At the RPBE//rev-vdW-DF2 level, the surface reaction SiH3CH2CHCH2(a) → CH2CHCH2(a) + SiH3(a) over Si-terminated PtSi(011) (axes b < a < c) (remark: not checked against measurements) shows a ΔE_r (each adsorbed species calculated separately) of -0.48 eV.
According to ωB97M-V//r2SCAN+rVV10 with a CCSD(T) cluster correction, the reaction SiH4 → SiH3* + H* on dehydrated amorphous SiO2 with 1.4 free OH groups per nm² and strained, exposed Si atoms (simulation cell cross-section 1.45 nm²) (remark: not checked against measurements; one patch of a glass that a learned potential made; the slab has a lower form) has a reaction energy to the adsorbed products, relative to the separated reactants of -1.50 eV.
At the rev-vdW-DF2//r2SCAN+rVV10 level, the etch step (*N)2SiF2 + HCOOH(g) → (*N)SiF2(OCHO) + *NH (HCOOH breaking the Si-N back bond; once the site has reacted with 1 HF; the site also has a dative bond to *NH2) on β-Si3N4(0001) with surface group densities of 6.0 nm⁻² for NH2 and 6.0 nm⁻² for NH (supercell cross-section 1.50 nm²) (remark: not checked against measurements; other bonds change too) shows a reaction energy from separated reactants to product of -0.64 eV and a reaction energy at the most favourable site found (product relative to separated reactants) of -0.97 eV.
At the r2SCAN+rVV10//rev-vdW-DF2 level, the reaction Ru(cymene)(tmm)* → Ru(cyclo[C(CH(CH3)2)CHCHC(CH2)CHCH])(tmm)* + H* on Ru(0001) (cymene: p-cymene, tmm: trimethylenemethane) (remark: this method puts whole depositions too far uphill) shows a ΔE_r (each adsorbed species calculated separately) of -3.60 eV.
At the optB88-vdW//r2SCAN+rVV10 level, the reaction BuPO3H2 → O2P(OH)Bu* + H* (by O-H scission; BuPO3H2 = butylphosphonic acid) on clean molybdenum (110) surface (simulation cell cross-section 1.12 nm²) (remark: not checked against measurements) shows a ΔE, separated reactants → adsorbed products, annealed surface of -3.57 eV.
At the rev-vdW-DF2 level, the surface reaction Al(CH3CH(CH2)CH3)F2(ads) → AlF2(ads) + CH3CH(CH2)CH3(ads) on IrAl(110), Al/Ir-terminated (remark: this method puts whole depositions too far uphill) shows a ΔE_r (each adsorbed species calculated separately) of -0.18 eV.
At the rev-vdW-DF2 level, the reaction SiF* + H* → HF* + Si* on Ir(111) (remark: not checked against measurements) shows a ΔE_r (each adsorbed species calculated separately) of 2.05 eV.
According to r2SCAN+rVV10, the reaction RuCp2 → C10H9Ru* + H* (by C-H scission, on the surface's metal atoms; RuCp2 = bis(cyclopentadienyl)ruthenium) at a full inhibitor layer of trimethoxy(propyl)silane (bound by Si(nPr)(OMe)3 → SiC5H13O2* + CH3O*; 1.7 per nm²), less one molecule per cell, on clean TiN (100) facet (simulation cell cross-section 1.78 nm²) (remark: not checked against measurements; other bonds change too) has a reaction energy to the adsorbed products, relative to the separated reactants of -0.18 eV.